According to PBE0-D3(BJ), the gas-phase reaction AlMe2(NEt2) → AlMe(NEt2) + Me has an initial-state Al-C bond length for the ligand that is lost of 1.956 Å, a Wiberg-Mayer bond order to the leaving group (total) of 0.83, a relaxed stretching force constant of the bond being broken of 228 N/m, a Σq_Bader over the atoms of the leaving ligand, reactant state of -0.76 e and a D_e (frozen fragment geometries) of 388 kJ mol⁻¹.
At the PBE0-D3(BJ) level, the gas-phase reaction AlMe3(CO) → AlMe3 + CO shows an initial-state Al-C bond length for the ligand that is lost of 2.212 Å, a Wiberg-Mayer bond order to the leaving group (total) of 0.47, a relaxed stretching force constant of the bond being broken of 42 N/m, a Σq_Bader over the atoms of the leaving ligand, reactant state of -0.06 e and a D_e (frozen fragment geometries) of 47 kJ mol⁻¹.